N2 on pristine rutile-type TiO2(110), molecular adsorbate, areal density 0.87 nm⁻² by ωB97M-V//r2SCAN+rVV10 (remark: depends on the slab's thickness) => adsorbate binding energy E_b (more negative = stronger binding) -0.37 eV
chd adsorbed on Ru(0001) precovered with 4.9 C2H5 per nm², 1.02 nm² cell, chd: 1,3-cyclohexadiene by rev-vdW-DF2 (remark: this method missed its lab check on clean surfaces; the layer has a lower arrangement that the search missed; the search may have missed a lower arrangement of the layer) => adsorption energy ΔE_ads (exothermic negative) -0.80 eV, adsorption energy difference from the bare surface (positive if weaker) 1.67 eV
adsorbed CH3 on tetragonal MoSi2(112) (Si termination, 19.4 Mo/nm² preadsorbed), slab cell with a surface area of 1.24 nm² by optB88-vdW//rev-vdW-DF2 (remark: the same calculation in rev-vdW-DF2 missed its lab check on clean surfaces; the surface itself rearranges; the layer rearranges into a lower form than its reference) => adsorption energy ΔE_ads (exothermic negative) -3.00 eV, adsorption energy difference from the bare surface (positive if weaker) -0.18 eV
CH2CHCCH on Al-terminated Ni2Al3(10-11) by RPBE//rev-vdW-DF2 (remark: the same calculation in rev-vdW-DF2 missed its lab check) => adsorption energy ΔE_ads (exothermic negative) -2.66 eV, formation energy relative to CH4(g) and H2(g) 4.46 eV